| Formula | Space group | System | Theory | Remark | Result |
|---|---|---|---|---|---|
| NiCo2Ti6 | Fmmm | - | r²SCAN | - | Ti 3d electron count per atom (filled states) 3.0; occupied Ti 3d band center relative to the Fermi level -1.52 eV; Co 3d electron count per atom (filled states) 7.8; occupied Co 3d band center relative to the Fermi level -2.41 eV; Ni 3d electron count per atom (filled states) 8.8; occupied Ni 3d band center relative to the Fermi level -2.65 eV |
| In3PtCa | I4mm | - | r²SCAN | - | Fermi-level density of states g(E_F) in the presence of SOC 0.48 per eV per atom |
| Ba2Zn2P2O11Te | P21/c | - | r²SCAN | - | Ba 5p electron count per atom (filled states) 5.9; occupied Ba 5p band center relative to the valence band maximum -10.35 eV; Zn 3d electron count per atom (filled states) 9.9; occupied Zn 3d band center relative to the valence band maximum -4.30 eV; P 3p electron count per atom (filled states) 1.0; occupied P 3p band center relative to the valence band maximum -4.96 eV |
| AlSnO3 | P-31m | 119Sn Mössbauer spectrum | r²SCAN | - | Sn isomer shift relative to CaSnO3 or SnO2 1.01 mm/s; quadrupole splitting (QS) at the Sn site 0.73 mm/s; principal component of the electric field gradient at the tin site -8.82 ×10²¹ V/m²; η of the EFG at Sn 0.00 |
| PbKHF6 | P1 | - | r²SCAN | - | H 1s electron count per atom (filled states) 0.3; occupied H 1s band center relative to the valence band maximum -5.81 eV; F 2p electron count per atom (filled states) 5.6; occupied F 2p band center relative to the valence band maximum -1.16 eV |
| MnK3O4 | I-42m | - | r2SCAN+U shifted to the HSE06 gap | - | long-wavelength limit of the optical refractive index n_∞ 1.72; ε_inf 2.95; RI at 589 nm 1.76; static electronic birefringence 0.008; optical anisotropy Δn (589 nm) 0.010; Abbe value 23 |
| Ag4SnSb | P4/mmm | - | r²SCAN | elastically unstable | ρ_calc 9.13 g/cc |
| ScAgCaF6 | P42nm | - | r²SCAN | - | electron band mass 0.69 m_0 |
| A15 PbNb3 | - | - | r²SCAN | - | density of states at the Fermi level 1.49 per eV per atom |
| TmPb2SbO6 | C2/m | - | r²SCAN | - | m_n* at 2° to the bc-plane normal 0.24 m_0; electron effective mass m_e* along the b direction 0.42 m_0; electron mass 2° off the c-axis 0.61 m_0 |
| RuSb4 | C2/c | - | HSE | - | computed direct gap E_g^dir 0.75 eV; computed band-gap energy (incl. SOC) 0.31 eV; computed direct gap E_g,dir with spin-orbit coupling included 0.72 eV |
| Nb3V3Pt2 | Pmm2 | - | r²SCAN | - | Nb 4d electron count per atom (filled states) 4.3; occupied Nb 4d band center relative to the Fermi level -2.52 eV; V 3d electron count per atom (filled states) 3.9; occupied V 3d band center relative to the Fermi level -1.57 eV; Pt 5d electron count per atom (filled states) 8.7; occupied Pt 5d band center relative to the Fermi level -4.49 eV |